Simulation summary

Compound, Space group, Method, Shear modulus [GPa], Young's modulus [GPa]
Ca8Sr3Ba5Si8, Pm, r2SCAN+rVV10, 23, 56